Calculated properties

With r2SCAN on an unrelaxed geometry taken from a crystal, we obtain for gaseous Cr(thd)2(bipy) (from the crystal with space group Pbcn, 4 formula units per primitive cell) an energy of the S = 2 state relative to the S = 1 state of 27 kJ/mol and an energy of the S = 0 state relative to the S = 1 state of 165 kJ/mol.